Computed values

| Crystal | Symmetry | System | Theory | Remark | Result |
|---|---|---|---|---|---|
| rhombohedral LiNbO3 (lithium niobate) | R3c | (10-10) slab, LiNbO3-type structure, 13.3 Å slab, relaxed in the 1×1 cell, cut between atomic planes 1.13 Å apart, with O outermost on both sides, on one of the slab's two faces, for the Li atom 0.72 Å below the outermost atom | DFT (r2SCAN) | a lower magnetic state may have been missed; a lower structure may be missing; may depend on the slab's thickness | outward displacement from the bulk site 0.34 Å; lateral displacement from the bulk site 0.89 Å; Bader charge 0.92 e; shortest Li-O distance 1.887 Å |
| cubic Pt (platinum) | Fm-3m | [011]-oriented step edge on the (100) face, unreconstructed monolayer-high step modeled by a (5 -1 1) vicinal slab with 6.9 Å terraces, at the Pt site having 10 neighbors within a radius of 3.32 Å | DFT (PBEsol) | - | outward displacement from the bulk site (normal to the vicinal surface) 0.18 Å; mean change in its bond lengths from the bulk 0.6 %; centre of its occupied d states (relative to the Fermi level) -2.89 eV |
| hexagonal VSi2 (vanadium disilicide) | P6_222 | (10-11) slab, C40 structure, 16.7 Å slab, relaxed in the 1×1 cell, a corrugated cut whose sides interlock by 0.03 Å, with Si outermost on both sides, for the Si atom 0.50 Å below the outermost atom | DFT (r2SCAN) | r2SCAN probably overstates the clean faces' magnetism | outward displacement from the bulk site -0.01 Å; lateral displacement from the bulk site 0.04 Å; Bader charge -0.39 e; shortest Si-Si distance 2.481 Å |
| cubic Al (aluminum) | Fm-3m | kink in the [011]-oriented step on the (100) surface, Al atom with coordination number 11 (cutoff 3.41 Å) on the unreconstructed (11 -2 1) vicinal surface, kink spacing 8.5 Å, terrace width 10.4 Å | DFT (PBEsol) | - | outward displacement from the bulk site (normal to the vicinal surface) 0.03 Å; mean change in its bond lengths from the bulk 0.1 % |
| cubic Cu (copper) | Fm-3m | kink in the [1-10]-oriented step on the (110) surface, Cu atom with coordination number 10 (cutoff 3.03 Å) on the unreconstructed (10 11 -2) vicinal surface, kink spacing 10.1 Å, terrace width 9.4 Å | DFT (PBEsol) | - | outward displacement from the bulk site (normal to the vicinal surface) 0.02 Å; mean change in its bond lengths from the bulk -0.4 %; centre of its occupied d states (relative to the Fermi level) -2.69 eV |
| cubic IrAl | Pm-3m | (111) slab, 15.5 Å slab cleaved between layers 0.86 Å apart to expose Al and Ir on opposite faces, positions optimized in the 1×1 cell, aluminum lying 1.45 Å below the highest atom of the aluminum face | DFT (r2SCAN) | r2SCAN probably overstates the clean faces' magnetism | outward displacement from the bulk site 0.20 Å; lateral displacement from the bulk site 0.00 Å; Bader charge 2.12 e; shortest Al-Ir distance 2.51 Å |
| SiO2 | P3121 | (10-11) surface, α-quartz structure, 16.7 Å slab, relaxed in the 1×1 cell, a corrugated cut whose sides interlock by 0.76 Å, with O outermost on both sides, for the O atom 0.86 Å below the outermost atom | DFT (r2SCAN) | the slab may have begun to change phase, so it may depend on the thickness; the indices depend on the axes' setting, which may be turned 180° about c from the usual one | outward displacement from the bulk site -0.12 Å; lateral displacement from the bulk site 0.25 Å; Bader charge -1.63 e; shortest O-Si distance 1.61 Å |
| cubic Rh (rhodium) | Fm-3m | [001]-oriented step edge on the (110) face, average over 11-fold coordinated Rh atoms (neighbors within 3.20 Å) on the stepped (650) surface with 14.7 Å wide terraces and unreconstructed single-layer steps | DFT (PBEsol) | - | outward displacement from the bulk site (normal to the vicinal surface) 0.03 Å; mean change in its bond lengths from the bulk -0.6 %; centre of its occupied d states (relative to the Fermi level) -3.02 eV |
| Ga2O3 | C2/m | (010) surface, β-gallia-type structure, axes b < c < a, β = 104°, 13.7 Å slab, relaxed in the 1×1 cell, a cut that shares one atomic plane's atoms between the two sides, with Ga and O outermost on both sides, for the Ga atom 0.60 Å below the outermost atom | DFT (r2SCAN) | a lower structure may be missing; may depend on the slab's thickness; the clean faces are a reconstruction, which may need heat to form | outward displacement from the bulk site -0.44 Å; lateral displacement from the bulk site 1.39 Å; Bader charge 1.92 e; shortest Ga-O distance 1.82 Å |
| IrSi | Pnma | (101) surface, MnP-type structure, axes b < a < c, 16.6 Å slab, relaxed in the 1×1 cell, cut between atomic planes 0.98 Å apart, with Si outermost on both sides, for the Ir atom 0.40 Å below the outermost atom | DFT (r2SCAN) | - | outward displacement from the bulk site -0.09 Å; lateral displacement from the bulk site 0.04 Å; Bader charge -1.09 e; shortest Ir-Si distance 2.453 Å |
| tetragonal ZrAl3 (zirconium trialuminide) | I4/mmm | (101) slab, D023 structure, 15.6 Å slab, relaxed in the 1×1 cell, cut between atomic planes 0.49 Å apart, with Al outermost on both sides, on one of the slab's two faces, for the outermost Al atom | DFT (r2SCAN) | - | outward displacement from the bulk site (the lower of its 2 distinct values) -0.12 Å; outward displacement from the bulk site (the higher of its 2 distinct values) 0.04 Å; lateral displacement from the bulk site (the lower of its 2 distinct values) 0.24 Å; lateral displacement from the bulk site (the higher of its 2 distinct values) 0.71 Å; Bader charge (the lower of its 2 distinct values) -0.43 e; Bader charge (the higher of its 2 distinct values) -0.13 e |
| hexagonal NbSi2 (niobium disilicide) | P6_222 | (0001) slab, C40 phase, 19.7 Å thick slab, relaxed (1×1) surface cell, cleaved across a 2.19 Å interlayer spacing, mixed Nb–Si termination on both faces, Nb atom 2.25 Å below the topmost atom | DFT (r2SCAN) | r2SCAN probably overstates the clean faces' magnetism | outward displacement from the bulk site -0.03 Å; lateral displacement from the bulk site 0.00 Å; Bader charge 0.88 e; shortest Nb-Si distance 2.592 Å |